First-principles data

HISS predicts that interstitial H near the interface of amorphous Hf0.5Zr0.5O2 on amorphous SiO2 (4.5 Å into the amorphous Hf0.5Zr0.5O2 from interface 1, bonded to 1 O at charge +2, bonded to 1 Hf + 1 Zr at charge -2) (remark: one site in one model; its depth differs with its charge; the same calculation in HSE06 missed its lab check) has an E(+1/-1) − E_V, with E_V of amorphous Hf0.5Zr0.5O2 of 4.56 eV.